DFT results

Sb-substituted 2H-MoS₂ (P63/mmc, 2.08% of S replaced, N_Sb = 7.7×10²⁰ cm⁻³), layered bulk, periodic dopants (q = 0), undoped r2SCAN+rVV10 cell, w/o SOC | r2SCAN on r2SCAN+rVV10 geometries (remark: the same calculation in HSE06 missed its lab check) | calculated Eg(doped) − Eg(undoped), taken between host-like band edges -0.072 eV